[LDA] LiTaOsSn (F-43m): hole effective mass (harmonic mean over directions) = 0.491 m₀
[r²SCAN+D3(BJ)] monoclinic C8H4N2O2 (P2_1/c): hole effective mass (harmonic mean over directions) = 2.457 m₀
[TASK] trigonal HfS4Sn (P-3m1) (remark: doubtful): hole effective mass (harmonic mean over directions) = 2.363 m₀
[MS0] tetragonal CClP (I4mm), at p = 1.5 GPa: hole effective mass (harmonic mean over directions) = 1.111 m₀
[rVV10] monoclinic C10H6Ga2F4N4 (C2/m) (remark: doubtful): hole effective mass (harmonic mean over directions) = 2.226 m₀
[r²SCAN] cubic Mg6Se8Ti (Fm-3m): hole effective mass (harmonic mean over directions) = 0.486 m₀, median optical transition energy E_med = 5.451 eV
[r²SCAN+rVV10] Pb2CaB6O12 (R-3), -1.5% biaxial strain in the (0001) plane: hole effective mass (harmonic mean over directions) = 1.514 m₀, strain energy = 3.784 meV per atom, avg. in-plane stress (+ = tension) = -3.187 GPa
[r²SCAN] palmierite-type Ba3Nb2O8 (R-3m), -0.5% biaxial strain in the (0001) plane: hole effective mass (harmonic mean over directions) = 1.643 m₀, strain energy = 0.433 meV per atom, avg. in-plane stress (+ = tension) = -0.513 GPa
[AM05] AuGaSTe (Cc): hole effective mass (harmonic mean over directions) = 0.604 m₀
[HSE06+D3(BJ)] triclinic C5H13N3O3 (P-1), (001) plane strained biaxially by -2% (remark: doubtful): hole effective mass (harmonic mean over directions) = 6.536 m₀
[r²SCAN+D3(BJ)] K2AgAuSe2 (C2/m), on the lattice of K2AgAuS2: hole effective mass (harmonic mean over directions) = 0.719 m₀
[HSE06+D3] dry ice (carbon dioxide) (remark: doubtful): hole effective mass (harmonic mean over directions) = 5.133 m₀